Computed values

GGA-PBEsol predicts that Au$_{2}$ZnSiSe$_{4}$ in Pmn2$_{1}$ (-1% strain applied along the [001] axis) has a volume of 23.1 Å^3/atom.
DFT-LDA predicts that H6InGaN2F6 in Cm (+1% biaxial strain in the (001) plane) (remark: doubtful) has a directional harmonic mean hole mass ⟨1/m$_{h}$*⟩⁻¹ of 4.677 m_0.
MACE-MPA-0 (machine-learned potential) gives Si$_{2}$CO$_{6}$ in C222 a lowest optical phonon frequency at Γ (imaginary shown as negative) of -158.4 cm^-1.
r2SCAN+D3(BJ) gives CBr$_{2}$Se$_{4}$ in Pna2$_{1}$ (at 1 GPa) a longest C bond length in the first coordination shell of 1.852 angstrom and a ΔV/V$_{0}$ of -6.042 %.